Task: estimate the RPBE result for a two-dimensional crystal of CrTe₂.
Answer: electronic density of states near the Fermi level (within about 0.4 eV) 0.401 states/eV per atom and largest single-site spin moment (m_max) 2.466 μB